Computed values

- o-HfO₂ (No. 29), H interstitial defect complexed with a substitutional Mg impurity at the Hf site, charge 0, spin 1/2, about C1 symmetry, nucleus: H with 1 O at 0.98 Å, 1 Mg at 2.16 Å and 1 Hf at 2.52 Å, part of the defect, 2.99 Å from the atom with the most spin: hybrid DFT (HSE06) (remark: this charge is never the stable one; the electron may be partly the host's own) isotropic ¹H hyperfine coupling a -0.24 MHz, axial ¹H hyperfine coupling b (A∥ = a + 2b) 2.37 MHz, net spin on the atom (in its Voronoi cell) 0.000 electrons
- θ-Al₂O₃, H interstitial defect complexed with a H interstitial defect, charge +1, spin 1/2, about C1 symmetry, nucleus: H with 1 O at 1.55 Å, part of the defect and with the most spin: r²SCAN on HSE06 geometries (remark: this charge is never the stable one) isotropic ¹H hyperfine coupling a 1013 MHz, axial ¹H hyperfine coupling b (A∥ = a + 2b) 7.98 MHz, net spin on the atom (in its Voronoi cell) 0.546 electrons
- HfSiO4 (I41/amd), B on Si's site next to interstitial H, charge -1, spin 1/2, about C1 symmetry, nucleus: H with 1 O at 0.97 Å, part of the defect, 2.1 Å from the atom with the most spin: DD-PBE0 on HSE06 geometries (remark: this charge is never the stable one) isotropic ¹H hyperfine coupling a -0.01 MHz, axial ¹H hyperfine coupling b (A∥ = a + 2b) 2.47 MHz, net spin on the atom (in its Voronoi cell) 0.003 electrons
- Hf1 O4 Zr1 (No. 7), H interstitial defect complexed with a substitutional Ti impurity at the Hf site, polar orthorhombic phase, Hf and Zr in alternate (001) planes, charge 0, spin 1/2, about C1 symmetry, nucleus: H with 1 O at 0.97 Å, 1 Ti at 2.30 Å and 1 Zr at 2.44 Å, part of the defect, 2.3 Å from the atom with the most spin: hybrid DFT (HSE06) isotropic ¹H hyperfine coupling a 4.48 MHz, axial ¹H hyperfine coupling b (A∥ = a + 2b) 6.81 MHz, net spin on the atom (in its Voronoi cell) 0.011 electrons, net s spin on the atom (in its PAW sphere) 0.001 electrons